Formula	Symmetry	System	observed	Theory	Remark	Result
InMn2GaO6	R3, #146	lead-on-gallium substitution (Pb_{Ga}), on 1 of 4 sublattice sites	-	DFT (PBEsol)	-	net spin magnetization integrated over the cell 31 μB; maximum spin magnetic moment on a single atom 3.539 μB
Ba3V4O13	C2/c, #15	-	-	HSE06 hybrid DFT	-	enthalpy of formation -2.83 eV atom⁻¹
CuSO4	P21/m, #11	-	CuSO4 (Pnma): ordered moment 0.83 μB (for Cu, 4.2 K)	HLE17	not the ground state	maximum spin magnetic moment on a single atom 0.555 μB
TmVO4	I41/amd	-	-	mTASK	-	maximum spin magnetic moment on a single atom 1.910 μB